Relaxed structures from a DFT study of these cases:
- the reaction Zr* + F* + H2(g) → ZrH* + HF(g) at a top Zr atom (originally bonded to 6 F) on amorphous ZrF4
- the reaction ZrH* + 3 F* → Zr vacancy + ZrHF3(g) at a top Zr atom (originally bonded to 6 F) on amorphous ZrF4
- the reaction Zr* + 4 F* → Zr vacancy + ZrF4(g) at a top Zr atom (originally bonded to 6 F) on amorphous ZrF4
- the reaction Zr* + 4 F* + H2(g) → Zr vacancy + ZrHF3(g) + HF(g) at a top Zr atom (originally bonded to 6 F) on amorphous ZrF4
- the reaction Zr* + F* + SiH4(g) → ZrH* + SiH3F(g) at a top Zr atom (originally bonded to 6 F) on amorphous ZrF4
- the reaction Zr* + 4 F* + SiH4(g) → Zr vacancy + ZrHF3(g) + SiH3F(g) at a top Zr atom (originally bonded to 6 F) on amorphous ZrF4
- a top Zr atom (originally bonded to 6 F) carrying 1 H (the surface has 1 F fewer) on amorphous ZrF4

They can include metastable forms and reference structures, such as a clean host or a free molecule. Learned potentials proposed many of the starting structures, and made any amorphous part.

A slab (F83HZr21), relaxed in r2SCAN+rVV10 with the first 29 atoms held:
105
Lattice="11.8 0 0 0 11.8 0 0 0 32.5" pbc="T T F"
F 5.17 3.667 6
F 0.532 4.225 6.299
F 5.885 0.834 6.603
F 3.021 1.759 6.646
F 0.841 9.251 6.901
F 9.832 0.775 7.142
Zr 4.769 2.257 7.186
F 8.232 7.753 7.41
F 10.081 3.403 7.685
F 5.358 6.38 7.696
F 0.776 6.566 7.722
Zr 11.765 4.638 8.037
F 10.121 5.927 7.964
F 6.467 2.883 8.49
F 3.026 7.664 8.563
Zr 1.106 8.451 8.568
F 0.235 2.608 8.72
F 3.941 3.478 8.74
F 10.767 8.273 8.673
F 2.725 10.107 8.707
Zr 10.246 1.605 8.767
F 4.37 0.72 8.857
F 1.751 4.505 8.991
F 11.655 0.06 9.06
Zr 8.93 7.241 9.077
F 4.989 9.115 9.229
Zr 4.928 7.051 9.395
F 8.822 0.213 9.552
F 8.221 5.291 9.582
F 6.944 7.475 9.729
F 8.899 2.817 9.776
F 8.576 9.296 9.766
Zr 4.143 10.893 9.953
F 11.12 4.883 10.112
F 5.816 5.218 10.088
F 3.442 5.852 10.052
F 0.653 9.714 10.089
F 6.325 10.935 10.057
F 0.816 7.135 10.242
Zr 7.021 3.531 10.316
F 2.089 2.28 10.451
F 2.28 11.646 10.598
Zr 3.104 3.876 10.69
F 10.879 1.413 10.858
F 9.956 7.101 10.912
F 7.046 1.675 11.021
F 5.035 3.064 10.954
Zr 8.134 10.82 11.073
Zr 0.316 11.577 11.091
F 10.311 10.613 11.16
F 3.57 9.547 11.397
F 1.424 4.836 11.538
F 4.977 7.509 11.468
F 4.533 0.245 11.621
Zr 11.634 6.119 11.738
F 7.8 4.072 12.1
F 4.153 5.062 12.26
F 2.467 7.278 12.293
F 8.373 9.232 12.333
F 8.901 0.356 12.4
F 0.811 10.223 12.528
F 6.61 11.003 12.524
F 0.769 0.997 12.681
F 2.902 3.141 12.708
F 10.102 5.092 12.655
F 11.661 7.899 12.773
F 8.054 6.659 13.007
Zr 3.942 8.234 13.118
H 0.438 5.697 13.441
F 6.077 8.413 13.515
Zr 5.261 0.344 13.69
F 5.172 2.421 13.687
F 4.386 10.194 13.688
F 3.195 0.664 13.809
F 9.154 2.659 13.903
F 6.263 4.813 13.855
F 10.603 10.848 13.966
Zr 8.371 4.745 14.066
F 7.168 1.022 14.206
Zr 4.222 4.258 14.176
F 4.33 6.666 14.252
Zr 7.964 8.338 14.328
F 2.254 8.795 14.295
Zr 0.199 9.319 14.428
Zr 9.21 0.612 14.518
F 0.603 3.349 14.539
F 10.003 8.435 14.544
F 8.243 10.481 14.579
Zr 1.482 1.422 14.71
F 2.398 5.223 14.692
F 1.242 11.157 14.808
F 11.135 1.271 14.86
F 3.028 2.769 15.156
F 10.293 4.945 15.171
F 8.278 6.475 15.294
F 0.42 7.248 15.308
Zr 0.474 5.24 15.355
F 5.143 0.044 15.534
F 7.828 3.896 15.654
F 4.745 4.558 15.957
F 7.067 8.625 15.954
F 11.674 9.587 16.257
F 8.912 0.693 16.357
F 1.395 1.32 16.574
F 0.863 4.92 17.17

A slab (F83HZr21), relaxed in r2SCAN+rVV10 with the first 29 atoms held:
105
Lattice="11.8 0 0 0 11.8 0 0 0 32.5" pbc="T T F"
F 5.17 3.667 6
F 0.532 4.225 6.299
F 5.885 0.834 6.603
F 3.021 1.759 6.646
F 0.841 9.251 6.901
F 9.832 0.775 7.142
Zr 4.769 2.257 7.186
F 8.232 7.753 7.41
F 10.081 3.403 7.685
F 5.358 6.38 7.696
F 0.776 6.566 7.722
Zr 11.765 4.638 8.037
F 10.121 5.927 7.964
F 6.467 2.883 8.49
F 3.026 7.664 8.563
Zr 1.106 8.451 8.568
F 0.235 2.608 8.72
F 3.941 3.478 8.74
F 10.767 8.273 8.673
F 2.725 10.107 8.707
Zr 10.246 1.605 8.767
F 4.37 0.72 8.857
F 1.751 4.505 8.991
F 11.655 0.06 9.06
Zr 8.93 7.241 9.077
F 4.989 9.115 9.229
Zr 4.928 7.051 9.395
F 8.822 0.213 9.552
F 8.221 5.291 9.582
F 6.93 7.458 9.718
F 8.891 2.822 9.777
F 8.55 9.288 9.758
Zr 4.125 10.9 9.958
F 6.3 10.954 10.034
F 11.135 4.868 10.084
F 5.783 5.217 10.106
F 0.647 9.696 10.084
F 3.438 5.912 10.189
F 0.843 7.105 10.232
Zr 7.028 3.536 10.322
Zr 3.092 3.909 10.591
F 2.246 11.65 10.574
F 10.862 1.406 10.848
F 2.126 2.301 10.818
F 5.003 3.088 10.926
F 9.964 7.069 10.888
F 7.02 1.695 11.024
Zr 8.102 10.823 11.076
Zr 0.283 11.545 11.141
F 10.276 10.588 11.163
F 3.565 9.53 11.393
F 1.418 4.788 11.51
F 4.998 7.495 11.485
F 4.493 0.292 11.584
Zr 11.653 6.101 11.751
F 7.752 4.086 12.119
F 2.517 7.262 12.338
F 8.29 9.219 12.309
F 8.877 0.351 12.392
F 3.665 4.438 12.52
F 0.793 10.149 12.523
F 6.565 11.069 12.494
F 10.099 5.069 12.595
F 0.685 0.909 12.722
F 11.66 7.872 12.703
F 8.04 6.659 13.003
Zr 3.956 8.3 13.126
H 0.446 5.672 13.481
F 6.04 8.455 13.578
F 4.36 10.297 13.636
Zr 5.197 0.463 13.668
F 3.127 0.884 13.71
F 5.179 2.558 13.704
F 9.164 2.611 13.845
F 0.924 3.338 13.866
F 6.293 4.914 13.909
F 10.579 10.874 13.987
Zr 8.453 4.727 14.062
F 7.139 1.019 14.207
F 4.392 6.593 14.151
Zr 7.985 8.322 14.327
F 2.351 8.828 14.329
Zr 9.208 0.591 14.516
Zr 4.389 4.413 14.545
F 10.003 8.454 14.476
Zr 0.236 9.264 14.478
F 8.203 10.451 14.562
Zr 1.423 1.507 14.849
F 1.187 11.162 14.771
F 11.123 1.32 14.981
F 2.539 5.314 15.028
F 3.142 2.908 15.095
F 10.334 4.761 15.064
F 0.46 7.26 15.128
F 8.41 6.435 15.273
Zr 0.542 5.012 15.355
F 5.023 0.168 15.501
F 7.822 3.835 15.597
F 7.109 8.521 15.975
F 0.75 3.158 16.194
F 8.862 0.648 16.345
F 4.993 4.624 16.296
F 11.612 9.591 16.27
F 2.063 0.978 16.523
F 0.454 5.613 17.132

A slab (F83HZr21), relaxed in r2SCAN+rVV10 with the first 29 atoms held:
105
Lattice="11.8 0 0 0 11.8 0 0 0 32.5" pbc="T T F"
F 5.17 3.667 6
F 0.532 4.225 6.299
F 5.885 0.834 6.603
F 3.021 1.759 6.646
F 0.841 9.251 6.901
F 9.832 0.775 7.142
Zr 4.769 2.257 7.186
F 8.232 7.753 7.41
F 10.081 3.403 7.685
F 5.358 6.38 7.696
F 0.776 6.566 7.722
Zr 11.765 4.638 8.037
F 10.121 5.927 7.964
F 6.467 2.883 8.49
F 3.026 7.664 8.563
Zr 1.106 8.451 8.568
F 0.235 2.608 8.72
F 3.941 3.478 8.74
F 10.767 8.273 8.673
F 2.725 10.107 8.707
Zr 10.246 1.605 8.767
F 4.37 0.72 8.857
F 1.751 4.505 8.991
F 11.655 0.06 9.06
Zr 8.93 7.241 9.077
F 4.989 9.115 9.229
Zr 4.928 7.051 9.395
F 8.822 0.213 9.552
F 8.221 5.291 9.582
F 6.93 7.458 9.718
F 8.891 2.822 9.778
F 8.55 9.288 9.757
Zr 4.124 10.899 9.958
F 6.3 10.953 10.034
F 11.135 4.869 10.084
F 5.783 5.216 10.104
F 0.647 9.696 10.084
F 3.438 5.912 10.191
F 0.844 7.105 10.232
Zr 7.028 3.535 10.321
Zr 3.092 3.909 10.592
F 2.246 11.65 10.574
F 10.862 1.406 10.849
F 2.126 2.301 10.816
F 5.003 3.089 10.928
F 9.965 7.073 10.888
F 7.019 1.694 11.022
Zr 8.101 10.822 11.076
Zr 0.283 11.545 11.141
F 10.276 10.587 11.163
F 3.563 9.528 11.391
F 1.417 4.787 11.51
F 5 7.494 11.485
F 4.492 0.292 11.585
Zr 11.653 6.102 11.751
F 7.745 4.085 12.119
F 2.516 7.259 12.339
F 8.289 9.218 12.308
F 8.876 0.35 12.391
F 3.661 4.434 12.526
F 0.795 10.15 12.523
F 6.565 11.07 12.495
F 10.093 5.071 12.585
F 0.686 0.909 12.721
F 11.663 7.873 12.704
F 8.032 6.657 13.003
Zr 3.957 8.298 13.125
H 0.439 5.67 13.482
F 6.039 8.452 13.582
F 4.36 10.295 13.631
Zr 5.197 0.461 13.669
F 3.127 0.884 13.713
F 5.179 2.556 13.709
F 9.157 2.609 13.842
F 0.929 3.339 13.867
F 6.296 4.908 13.921
F 10.581 10.875 13.985
Zr 8.454 4.727 14.06
F 7.138 1.016 14.211
F 4.389 6.589 14.15
Zr 7.987 8.322 14.327
F 2.354 8.83 14.328
Zr 9.208 0.591 14.516
F 10.006 8.455 14.471
Zr 0.238 9.264 14.477
Zr 4.388 4.41 14.551
F 8.205 10.451 14.562
F 1.188 11.162 14.77
Zr 1.423 1.507 14.85
F 11.123 1.322 14.977
F 10.338 4.753 15.046
F 3.144 2.904 15.103
F 2.542 5.313 15.056
F 0.47 7.261 15.128
F 8.423 6.441 15.269
Zr 0.539 5.013 15.357
F 5.021 0.158 15.501
F 7.846 3.848 15.611
F 7.113 8.521 15.976
F 0.753 3.16 16.196
F 8.869 0.648 16.346
F 5.001 4.618 16.3
F 11.611 9.589 16.269
F 2.054 0.974 16.527
F 0.37 5.607 17.13
